Simulation summary

Ta(CH3)3Cl2 adsorbate on Si-terminated TaSi2(10-12) bearing 13.8 H atoms nm⁻², 1.53 nm² cell
functional: r²SCAN+rVV10//rev-vdW-DF2
remark: the same calculation in rev-vdW-DF2 missed its lab check on clean surfaces
adsorption energy (negative values indicate binding): -0.62 eV

ordered Mg0.25Zn0.75Se [P-43m], chromium-for-magnesium substitution, an ordered alloy
functional: r2SCAN
N_unpaired (q = +2): 2
N_unpaired (q = +1): 3
N_unpaired (q = 0): 4
N_unpaired (q = -1): 5
local magnetic moment on the Cr atom in charge state +2, within its PAW sphere: 2.39 μB
local magnetic moment on the Cr atom in charge state +1, within its PAW sphere: 2.88 μB

β-Si3N4(0001) with 6.0 NH2 and 6.0 NH per nm², etch step (*N)2Si(OH)2 + H3PO4(g) → (*N)Si(OH)2(OPO(OH)2)···*NH (H3PO4 adding across the Si-N back bond; once the site has reacted with 1 H2O; the site also has a dative bond to *NH2), 1.50 nm² cell
functional: HSE06-D3(BJ)//r²SCAN+rVV10
remark: not checked against measurements
reaction energy relative to the separated reactants: -0.76 eV

HF-assisted hydrolysis of the Si–Cl bond in Si(OH)3-Cl in aqueous solution, 3 further explicit waters, etchant at 1 mol/L, direct path with no adduct
functional: ωB97M-V/C-PCM//B3LYP-D4
remark: this method missed its lab check
G_rel of the reactant complex (RC) at 25 °C, with the infinitely separated reactants set to zero: 21.4 kJ mol⁻¹

overall reaction 5 Ti[N(CH3)2]4(g) + 4 SiCl4(g) → Ti5Si4(s) + 20 CH3NCH2(g) + 2 H2(g) + 16 HCl(g)
functional: rev-vdW-DF2
remark: this method missed its lab check, putting depositions too far uphill
ΔE_elec of reaction: 37.71 eV
reaction free energy ΔG(T = 200 °C, pi = 1 bar for each gas): 14.31 eV
reaction free energy ΔG(T = 300 °C, pi = 1 bar for each gas): 10.13 eV
reaction free energy ΔG(T = 400 °C, pi = 1 bar for each gas): 5.93 eV

Cl-covered Ge(001)-2×1, reaction P(SiH3)3(g) + Cl* → P(SiH3)2* + SiH3Cl(g) (exchange with a surface group; the two bonds swap partners) at a surface Sn atom next to Ge, 2.56 nm² cell
functional: r²SCAN+rVV10
bond distance of the new P-Sn bond in the product state: 2.51 angstrom

Si(100)-(2×1), with one F on each dimer atom, etch step (*Si)2SnF2 → the surface without it + SnF2(g) (SnF2 leaving; once the site has reacted with 1 F2; Sn in place of the reacting Si atom), 1.18 nm² cell
functional: HSE06-D3(BJ)//r²SCAN+rVV10 with a ωB97M-V cluster correction
remark: r2SCAN+rVV10 missed its lab check on barriers; a higher saddle may lie on the way; the product is barely a minimum; the saddle covers only a later part of the step; the saddle covers only part of the step; the saddle may be that of another motion
backward barrier from the surface-bound products: 0.02 eV

O replacing a dangling-bond N atom whose back-bonds go to two Si and one Ga, near an interface of Si3N4 on polar Al0.25Ga0.75N, 1.4 Å into the amorphous Si3N4 from interface 1, the metal face, (0001), of Al0.25Ga0.75N against Si3N4
functional: TASK
remark: one site in one model; a metastable level in HSE06; its depth differs with its charge; the same calculation in HSE06 missed its lab check
trap energy ET − EV for the -1/-2 transition, with respect to the Al0.25Ga0.75N valence band: 3.30 eV